[rev-vdW-DF2] W3MoTe8 [P-6m2] (remark: doubtful): directionally averaged hole effective mass (harmonic mean) = 0.520 m_0